{"formula": "Ni5Al3", "sg": "Cmmm", "xc": "DFT-LDA", "remark": "doubtful: the k-mesh, or the interpolation on it, may be too coarse", "DOS near E_F (about ±0.2 eV) [states/eV per atom]": 0.455}
{"formula": "cubic MgPb2TeO6", "case": "-0.75% isotropic strain within the (001) plane", "xc": "PET-OMAD-S (machine-learned potential)", "strain energy [meV/atom]": 1.091, "mean in-plane stress (negative in compression) [GPa]": -1.835}